First-principles data

| formula | system | theory | remark | log10 of the net turnover frequency in s⁻¹ at 150 °C, neglecting competing reactions | log10 of the net turnover frequency in s⁻¹ at 250 °C, neglecting competing reactions | log10 of the net turnover frequency in s⁻¹ at 350 °C, neglecting competing reactions |
|---|---|---|---|---|---|---|
| OH-terminated amorphous HfO2 (6.7 OH nm⁻²) | reaction [C2H5O]* + Hf(MeCp)2Me(OMe) → Me* + [C2H5O]Hf(MeCp)2(OMe) (Hf(MeCp)2Me(OMe) = methoxo(methyl)bis(methylcyclopentadienyl)hafnium) at a full inhibitor layer of ethanol (bound by EtOH + OH* → C2H5O* + H2O; 5.9 per nm²), 1.19 nm² cell, gas at 10 Pa | transition-state theory on ωB97M-V//r2SCAN+rVV10 | not checked against measurements; a higher saddle may lie on the way; one patch of a glass that a learned potential made; with estimated vibrations | -35.0 | -29.1 | -25.1 |